Computed values

monoclinic C1 Hf1 Mg1 Nb1 (space group P2/m, no. 10) by r²SCAN → E_f -0.4 eV atom⁻¹
tetragonal Al4 Ga2 P3 Sb3 (space group P-4m2, no. 115) by PBEsol+D3 → m_h* (harmonic average over directions) 0.183 m_e
trigonal H2 Mn2 O3 (space group P-3m1, no. 164), lattice parameters set to H2Zn2O3 values by rev-vdW-DF2 → total magnetic moment per atom 1.4 μ_B/atom
triclinic As2 Cu1 O6 (space group P-1, no. 2), -0.8% axial strain in the [010] direction by CAM-B3LYP → total magnetic moment per atom 0.1 μ_B/atom
orthorhombic Al1 Na1 Se4 Zn2 (space group Ama2, no. 40) by N12 → V/N 24 Å^3/atom
Ag4Bi (space group C2/m) by r²SCAN → Debye temperature from elastic constants 149.3 K
rhombohedral La2 Mg1 O6 Si1 (space group R-3, no. 148) by GAM → c33 310.9 GPa, c44 60.13 GPa, polycrystalline Poisson's ratio ν (Hill average) 0.337, polycrystalline longitudinal sound velocity 6.061 km s⁻¹, polycrystalline transverse sound velocity 3.005 km s⁻¹, Debye temperature from elastic constants 445.0 K
trigonal Bi1 Cs1 Ge1 I6 (space group P312, no. 149) by HSE06 (remark: without LO-TO splitting) → highest phonon wavenumber at q = 0 (without LO–TO splitting) 147 cm⁻¹
monoclinic Na2 O3 Pd1 (space group C2/m, no. 12) by MACE-MPA-0 (machine-learned potential) → bulk elastic modulus 87 GPa
antiperovskite Ba3SnO (space group Pm-3m), +3% biaxial strain in the (001) plane, other dimensions held by r2SCAN+SOC → energy relative to the unstrained structure 16.46 meV/atom, ⟨σ_∥⟩ (tension positive) 2.493 GPa
NiAs-type niobium(II) sulfide, pressurized to 2.5 GPa by PBEsol+DMFT → maximum long-time d-shell magnetic moment in the paramagnetic phase 0.095 Bohr magnetons, largest instantaneous d-shell magnetic moment 1.692 Bohr magnetons, effective mass enhancement 1.121
C10H4F3NO2S (space group P21/c), at 8 GPa by LDA (remark: doubtful) → m_h* (harmonic average over directions) 4.578 m_e
orthorhombic Bi2 La1 (space group Cmmm, no. 65) by PBEsol → V/N 31 Å^3/atom
triclinic magnesium pyrovanadate, under biaxial strain of +1.5% in the (001) plane by HSE06 → computed E_gap 4.5 eV
CoCu3Al4 (space group P4/mmm) by PBEsol → V/N 12 Å^3/atom
tetragonal Ba1 Eu4 Y4 (space group I4/mmm, no. 139) by PET-OMat-S (machine-learned potential) → V/N 38 Å^3/atom
monoclinic Nb4 Ti1 (space group C2/m, no. 12), +1.6% axial strain in the [100] direction by HSE06 → V/N 18 Å^3/atom
tetragonal ordered Cs0.5Na0.5MgSb0.75As0.25 (space group I4mm, no. 107) by r²SCAN → E_f -0.7 eV atom⁻¹
CrPd (space group P4/mmm) by PBEsol → computed E_gap 0.0 eV
hexagonal Cr1 N1 Ti2 (space group P63/mmc, no. 194) by r²SCAN → D(E) averaged from about 0.2 eV below to about 0.2 eV above E_F 0.629 states/eV per atom, spin polarization near E_F 30.96 %, maximum site-projected spin moment 2.967 Bohr magnetons
trigonal tin dibromide (space group P-3m1, no. 164) by HSE06 → computed direct gap E_g,dir 2.739 eV; vs experiment: SnBr2 (Pnma): band gap 3.4 eV
monoclinic ordered ZrSe2.5S0.5 (space group Pm, no. 6) by r2SCAN+D3(BJ) → mean bond length between the Zr site and its 8 nearest neighbours 2.756 Å
monoclinic Hg1 Pb1 Se6 Sn4 (space group P2/m, no. 10), +3% biaxial strain in (010), no Poisson relaxation by WC → D(E) averaged from about 0.4 eV below to about 0.4 eV above E_F 0.175 states/eV per atom
hexagonal In1 Mo3 O9 (space group P6mm, no. 183), uniaxially strained by +3.6% along [0001], zero transverse strain by vdW-DF-cx → D(E) averaged from about 0.4 eV below to about 0.4 eV above E_F 0.321 states/eV per atom, spin polarization near E_F 10.33 %, maximum site-projected spin moment 0.148 Bohr magnetons
tetragonal Cs2 H5 In1 (space group P4/mmm, no. 123) by vdW-DF2 (remark: without LO-TO splitting) → highest phonon wavenumber at q = 0 (without LO–TO splitting) 1251 cm⁻¹
orthorhombic ordered Ba0.25Sr0.75TiO3 (space group Amm2, no. 38) by LAK (remark: doubtful: it includes the strain energy of another functional's geometry) → E_f -3.5 eV atom⁻¹
Zr4ZnC2Bi (space group P-6m2) by LDA → D(E) averaged from about 0.2 eV below to about 0.2 eV above E_F 0.585 states/eV per atom
hafnium(IV) sulfide, free-standing 2D crystal by r²SCAN → lowest optical-branch frequency at the BZ center (negative for an imaginary mode) 155.1 cm⁻¹
orthorhombic Bi1 Sc2 Se3 Y2 (space group Cmmm, no. 65) by BEEF-vdW → D(E) averaged from about 0.2 eV below to about 0.2 eV above E_F 0.525 states/eV per atom
rhombohedral Au1 Ba2 F1 O2 (space group R-3m, no. 166) by r2SCAN+rVV10 (remark: doubtful: it relaxed to a cell whose proportions differ from the given one's by over 8%) → V/N 21 Å^3/atom
Ni3Ag3Sn2 (space group P4mm), -1.2% biaxial strain in the (001) plane by r²SCAN → strain perpendicular to the (001) plane 2.509 %
rhombohedral N1 S3 Sn1 (space group R-3, no. 148), -3.6% axial strain in the [11-20] direction by r2SCAN+rVV10 → computed E_gap 0.0 eV